β-Ga2O3 (010) surface without adsorbates, surface Ga atom (bonded to 4 O; 0.3 Å below the adsorbate-free surface's top heavy atom) beside intact adsorbed hexafluoroacetylacetone (enol), 0.73 nm⁻² coverage by r2SCAN+rVV10 (remark: the surface is metastable, as it has a lower form; at best metastable, as a reacted form is lower; a bond of the surface opens) => min. Ga-O bond distance 1.83 Å, largest bond length d(Ga–O) 2.05 Å